CsFeO2 (C2/c) was studied in r2SCAN+U, where its mass per unit volume equals 4.33 g/cm^3 and its energy relative to the most stable decomposition products equals 132 meV atom⁻¹.